DFT results

With r2SCAN, we obtain for CoPd2Pt2Ni4 (Imm2) a mass per unit volume of 12.82 g/cm3, an avg. NN distance rNN of 2.557 Å, a cell length a of 3.691 Å, a lattice constant b of 7.930 Å, a lattice constant c of 7.933 Å and an average distance between Pt and its 12 nearest neighbours of 2.643 Å. Calculations on the (10-10) surface of Ti2TaC2N (P-3m1) (5.3 Å film) with r2SCAN yield an avg. NN distance rNN of 1.984 Å, a slab thickness between the outermost nuclei of 4.236 Å and a minimum distance between any two atoms of 1.970 Å.